First-principles data

gaseous BOF2, name: difluorooxoboron; ωB97M-V without VV10//ωB97X-D3(BJ) (remark: not checked against measurements); average static electronic dipole polarizability 2.76 Å3
product complex for the gas-phase ligand-exchange reaction TaBr5 + AlCl3 → TaBr4Cl + AlBrCl2, singlet; ωB97X-D3(BJ); Al–Br separation for the bond created by the reaction 2.23 Å; Mayer bond order of the new Al–Br bond made by the reaction 1.23
loss of H⁻ from AlH$_2$Cl on gas-phase electron attachment to leave neutral AlHCl; CCSD(T)//ωB97X-D3(BJ) (remark: not checked against measurements); 0 K thermochemical threshold energy 2.86 eV
the aqueous cleavage of the In-N bond of In(OH)F(H2O)-NHIn(OH)2(H2O) (a cluster model of InN) by HF with H3O⁺, 3 further explicit waters, etchant at 1 mol/L, its parts already together, a path on which the metal first binds the new group; ωB97M-V/SMD//B3LYP-D4 (remark: this method missed its lab check; the metal has fewer neighbors than in many solids, so may react far more easily than its film; the metal may hold too few waters; ωB97M-V's barriers on metals are below measured ones; forms with a further bridge, which can be much lower, were left out); gas-phase electronic component of the free-energy barrier at 25 °C 112.4 kJ mol⁻¹; implicit solvation term in ΔG‡ (25 °C) -31.8 kJ mol⁻¹; ΔZPE term of the free-energy barrier ΔG‡ at 25 °C -0.6 kJ mol⁻¹; thermal enthalpy term in the activation free energy at 25 °C -2.3 kJ mol⁻¹; −TΔS‡ at 25 °C 4.4 kJ mol⁻¹
isolated system of one neutral fluorine atom and one neutral gold atom, lowest electronic state found, classical scattering by the repulsive part of the potential, by centre-of-mass energy; scalar-relativistic CCSD(T) (remark: not checked against measurements); σ$_m$ at 100 eV 3.21 Å²; σ$_m$ at 300 eV 1.98 Å²; σ$_m$ at 1000 eV 1.04 Å²; σ$_m$ at 3000 eV 0.511 Å²
an O vacancy near the interface of amorphous HfO2 on amorphous In2O3, 5.4 Å into the amorphous HfO2 from interface 1, total charge +2, reaction: H in the O vacancy + H on a nearby anion → the vacancy + H2; r²SCAN (remark: one path at one site in one model; may include a change elsewhere in the stack; not checked against measurements); activation energy of the forward reaction 1.09 eV; back-reaction barrier, E$_b$,rev 0.55 eV; reaction energy 0.54 eV
bixbyite indium oxide, As interstitial defect (As$_{\mathrm{i}}$), charge +3; PBEsol (remark: rough, as an atom is too loosely held to be harmonic); As–O bond-stretching force constant (3 nearest O neighbours) 11.9 eV/Å²; As–O stretching force constant for the 4th to 6th nearest O atoms -0.3 eV/Å²
rock-salt MgO with 1 Be for Mg in 16 formula units, (001) film clamped to the lattice of TiN, space group Cm, pseudocubic axes a ≤ b, single domain at 0 K and fixed strain; LDA (remark: the same calculation in r2SCAN+rVV10 missed its lab check; r2SCAN+rVV10 misses the rise in permittivity seen in real (Be,Mg)O films); average static dielectric constant 10.1; out-of-plane static κ 9.50; static relative permittivity along the a axis 10.4; static relative permittivity along the b axis 10.4; c-axis static κ 9.50
a Si dangling bond (backed by three O) near the interface of SiO2 on Si0.75Ge0.25(001) strained to Si, 3.6 Å into the amorphous SiO2 from interface 2, total charge 0, reaction: Si• + HCl → Si-Cl + H; r²SCAN (remark: one path at one site in one model; the released atom ends up bonded, not free; an end point may not be fully relaxed; the path dips below its start; not checked against measurements); reaction energy -1.35 eV
non-crystalline In–Ga–Zn oxide with [In]:[Ga]:[Zn] = 3:1:2, In atom (bonded to 5 O at 2.03 to 2.25 Å), defect-free, quenched sample 6; LAK on r2SCAN geometries (remark: such values missed their lab check, which had only other elements; a learned potential made the glass); C_Q(¹¹⁵In) 121 MHz
non-crystalline In–Ga–Zn oxide with [In]:[Ga]:[Zn] = 1:4:1, Zn atom (bonded to 4 O at 1.88 to 2.19 Å), defect-free, quenched sample 2; r2SCAN with semicore states (remark: such values missed their lab check; a learned potential made the glass); nuclear quadrupole coupling constant C_Q of ⁶⁷Zn 49.4 MHz
Mo (110), bare, reaction Mo(MeCp)(CO)2(NO) → O* + C8H7MoNO2* (Mo(MeCp)(CO)2(NO) = dicarbonyl(methylcyclopentadienyl)(nitrosyl)molybdenum) at a full inhibitor layer of bis(dimethylamino)dimethylsilane (bound by SiMe2(NMe2)2 → SiC6H17N2* + ½ H2; 2.0 per nm²), 1.54 nm² cell, gas at 10 Pa; transition-state theory on r2SCAN+rVV10 (remark: not checked against measurements; a spectator ligand has slipped on or left its metal; from a constrained structure, not a true saddle; the inhibitors move aside, over an unknown barrier; the top may be a constrained point on the way into the layer; with estimated vibrations); base-10 logarithm of the reverse rate coefficient in s⁻¹ at 250 °C -15.1
amorphous Ga-Zn-O with Ga:Zn = 5:1, H atom (neighbours Zn at 1.83 Å (which has 4 O); nearest O at 2.27 and 2.40 Å) with the most spin in its sphere at interstitial H (charge 0; as H on metal; nearest metals Zn at 1.8 Å, Zn at 2.3 Å, Ga at 2.5 Å, Ga at 2.9 Å and Ga at 3.1 Å); r²SCAN (remark: a learned potential made the glass; this form is never the stable one in HSE06); l = 0 component of the spin population in the atom's PAW augmentation sphere 0.303 electrons
TaN (tantalum nitride) (P-6m2), WC-type structure, in compression along [2-1-10], other stresses relaxed; r²SCAN; relative volume change at 0.8% compressive strain -0.5 %; relative volume change at 2% compressive strain -1.2 %; relative volume change at 4% compressive strain -2.4 %; relative volume change at 6% compressive strain -3.8 %; relative volume change at 8% compressive strain -5.0 %; relative volume change at 10% compressive strain -6.3 %
SiH$_4$ on the bare surface of amorphous Al$_2$O$_3$, coverage 0.90 per nm², reacted: split into SiH3 (on O) and H (on Al), 1 Si-H bond opened; HSE06-D3//r2SCAN+rVV10 (remark: not checked against measurements; one small patch, and a learned potential made the glass; other products may be lower); reactive adsorption energy from the gas (negative if exothermic) -1.51 eV
monoclinic HfO$_2$ (-111) surface after fluorination (18.3 × 10¹⁴ F atoms/cm²), C atom (in C2H6, which has no bond to the surface; bonded to 3 H and C; one of 2 alike) of reacted AlMe3 (split into CH3Al (on F) and C2H6 (with no bond to the surface)), coverage 0.76 per nm²; r2SCAN ΔSCF on r2SCAN+rVV10 geometries (remark: not checked against measurements; the surface is metastable, as it has a lower form; other products may be lower); chemical shift of the carbon 1s binding energy relative to carbon bound to 3 H and Al in vapour-phase trimethylaluminium 1.31 eV; initial-state term of the carbon 1s core-level shift (CLS), taking carbon bonded to 3 H and Al in an isolated Al(CH₃)₃ molecule as zero 1.87 eV; final-state (screening) part of the C 1s shift (relative to C bonded to 3 H and Al in gaseous AlMe3) -0.56 eV
H interstitial near the Si$_4$O$_5$N$_2$–Si(001) interface, 5.5 Å into the Si from interface 1, bonded to 2 Si at charge +1, bonded to 1 Si at charge -1; r²SCAN (remark: one site in one model; its depth differs with its charge; the same calculation in HSE06 missed its lab check); +1/-1 CTL with respect to the VBM of Si 0.60 eV
amorphous InGaZnO4 (cooled at 3 K/ps), In atom (with a share of the trapped electrons; neighbours O at 2.17, 2.18, 2.32, 2.37 and 2.44 Å; nearest metal Zn at 2.65 Å; 1.87 Å from the defect) at an O vacancy (charge 0; the missing O was bonded to 2 In, 1 Ga and 1 Zn; nearest metals Zn at 1.5 Å, In at 1.9 Å, Ga at 2.1 Å, In at 3.0 Å and Ga at 3.6 Å); r2SCAN ΔSCF (remark: not checked against measurements; a learned potential made the glass; includes a lasting rearrangement of the glass); ΔBE(In 3d) relative to the In mean in the defect-free film -0.80 eV
amorphous SiOCN with 11% H (modelled as Si40O40N18C10H14), one H2O molecule, at one cell's bottleneck, in a ring of 8 Si, 1 C, 2 N and 5 O atoms, centred 2.09 Å from the nearest atom of the undisturbed glass, closest contact H to O 1.72 Å, at the transition state; r2SCAN+rVV10 (remark: the glass is a bond-switching model; for the intact gas, which may also react with the glass); ω$_{harm}$ of the guest (highest mode, fixed host) 3760 cm-1; 2nd highest harmonic frequency of the guest (host atoms fixed) 3670 cm-1; ω$_{harm}$ of the guest (3rd highest mode, fixed host) 1610 cm-1; 4th highest harmonic normal-mode frequency of the gas species with the glass network fixed 530 cm-1; 5th highest harmonic normal-mode frequency of the gas species with the glass network fixed 500 cm-1; 6th highest harmonic normal-mode frequency of the gas species with the glass network fixed 380 cm-1
4H-silicon carbide (P6$_3$mc), silicon divacancy (v$_{\mathrm{Si}}$–v$_{\mathrm{Si}}$), on the quasi-cubic site of Si and the quasi-cubic site of Si, net spin 2 μB at charge 0 and 3 μB at charge -1; DD-r2SCAN (remark: the same atoms are lower as another defect; the spin is unsure; may be a broken-symmetry spin state; other motions may carry the capture; such barriers missed their lab check, and real ones can be far lower); Marcus electron-capture barrier, q = 0 0.88 eV
an O vacancy holding one H in amorphous In-Ga-Zn oxide (In:Ga:Zn = 5:1:6), charge +1, with H bonded to Zn at 1.74 Å, Zn at 1.75 Å, Zn at 1.91 Å, and 2.73 Å from the nearest O; r²SCAN (remark: a learned potential made the glass; this method's wavenumbers just missed their lab check); highest harmonic wavenumber of H 1335 cm-1; Bader charge on H -0.48 e
monoclinic HfO2(010) between TiN(001) electrodes with 3.7 more O per nm², O atom (bonded to 1 Ti at 1.81 Å and 1 Hf at 1.97 Å with an angle of 122°; 2.5 Å from the defect's centre; 1.9 Å into the monoclinic HfO2(010) from the electrode's outer plane) at interstitial F (2.6 Å into the monoclinic HfO2(010) from the electrode's outer plane) in a stack; r2SCAN ΔSCF (remark: atoms' shifts narrowly missed their lab check; one small model of the interface; includes a wider rearrangement of the stack; the shift's zero is unsure by a few tenths of an eV); O 1s core-level shift relative to the mean binding energy 3 to 5.5 Å from the metal in defect-free monoclinic HfO$_2$(010) -1.04 eV
gas-phase dissociation ZnEt(OH) → ZnEt + OH; CCSD(T)//ωB97X-D3(BJ) (remark: not checked against measurements); bond dissociation energy at 0 K 4.45 eV
β-Si3N4(0001) with 6.0 NH2 and 6.0 NH per nm², reaction N-Hf(C5H5)(NMe2)2* + NH3 + NH3 → N-Hf(C5H5)(NH2)(NMe2)* + HNMe2 + NH3 (co-reactant's ligand exchange; following N-H* + HfCp(NMe2)3 → N-Hf(C5H5)(NMe2)2* + HNMe2; the grafted Hf is bonded to one NH of the surface), 1.50 nm² cell; transition-state theory on ωB97M-V//r2SCAN+rVV10 (remark: r2SCAN+rVV10 missed its lab check on barriers); common logarithm of the rate constant in s⁻¹ for the adsorbed reactant to cross the barrier at 100 °C -1.8; common logarithm of the rate constant in s⁻¹ for the adsorbed reactant to cross the barrier at 200 °C 0.8; common logarithm of the rate constant in s⁻¹ for the adsorbed reactant to cross the barrier at 300 °C 2.5; common logarithm of the rate constant in s⁻¹ for the adsorbed reactant to cross the barrier at 400 °C 3.6